Calculated properties

Formula & Symmetry & Functional & Result \\
\hline
hafnium gallium silicide HfGaSi & Imma & r2SCAN & mass density 9.567 g/cm³; mean distance to the closest neighbouring atom 2.694 Å; lattice parameter a 5.060 Å; lattice constant b 5.238 Å; cell length c 7.237 Å; average Si-site bond length (6 nearest neighbors) 2.584 Å \\
Cd4SSeTe2 & P3m1 & r2SCAN & mass density 5.459 g/cm³; mean distance to the closest neighbouring atom 2.677 Å; lattice parameter a 4.446 Å; cell length c 14.49 Å; average Cd-site bond length (4 nearest neighbors) 2.726 Å \\